Task: estimate the r2SCAN result for Ti2NiPd9 (space group P4/mmm, No. 123).
Answer: unscreened plasma frequency 2.78 eV, rms electron group velocity at EF 2.82 ×10⁵ m/s, product of resistivity and mean free path 20.6 ×10⁻¹⁶ Ω m², ωp,min 2.35 eV, ωp,max 2.98 eV and ρ × λ (best axis) 18.2 ×10⁻¹⁶ Ω m²

Task: estimate the r2SCAN shifted to the HSE06 gap result for Mg3BN3 (space group P4/mmm, No. 123).
Answer: refractive index extrapolated to infinite wavelength 2.11, clamped-ion dielectric permittivity ε(∞) 4.44, n at 589 nm 2.19, birefringence Δn at long wavelengths 0.259, birefringence value (Δn) at λ = 589 nm 0.317 and direct optical absorption onset E_onset at 1 μm⁻¹ 1.55 eV

Q: What does r2SCAN give for TaMnRuGe (space group F-43m, No. 216)?
A: The V/N is 13.8 A^3/atom.

Task: estimate the r2SCAN+rVV10 result for C12H19NOZn (space group P-1, No. 2).
Answer: C24 0.3 GPa, C25 0.6 GPa, C26 -1.1 GPa, C34 2.1 GPa, C35 0.1 GPa and C36 0.5 GPa

Task: estimate the r2SCAN+rVV10 result for C10H12O3 (space group P-1, No. 2).
Answer: C 2p orbital occupancy per atom 2.7, centre of gravity of the occupied C 2p states with respect to the top of the valence band -5.02 eV, H 1s orbital occupancy per atom 0.6, centre of gravity of the occupied H 1s states with respect to the top of the valence band -5.40 eV, O 2p orbital occupancy per atom 4.5 and centre of gravity of the occupied O 2p states with respect to the top of the valence band -4.98 eV

Task: estimate the r2SCAN+rVV10 result for K3YI6 (space group R-3).
Answer: V/N 46.1 A^3/atom

Task: estimate the r2SCAN+rVV10 result for MgIn2Bi2 (space group Cm).
Answer: CIELAB lightness L* 84, CIELAB a* -1, b* value 0.00 and chroma in the CIE L*a*b* colour space 1

Q: What does r2SCAN give for BaAuIn (space group P-62m)?
A: The bandwidth of hyperbolic dispersion is 0.00 eV and the average interband ε₂ between 800 and 2500 nm is 35.